Simulation summary

Compound; Space group; System; Method; Result
ZnGaSnBi3; Imm2; -; DFT-PBEsol; Debye characteristic temperature from elastic data 157.5 K
Zr4MoCo; I422; -; MS2; cell volume per atom 19.6 Å^3/atom
TiSe5; Cmcm; at p = 0.5 GPa; rev-vdW-DF2; cell volume per atom 23.8 Å^3/atom
Li4Ag; I4/m; lattice parameters set to Au4Ag values; DFT-r2SCAN; density of states N(E) averaged over approximately E_F ± 0.2 eV 0.374 states/eV per atom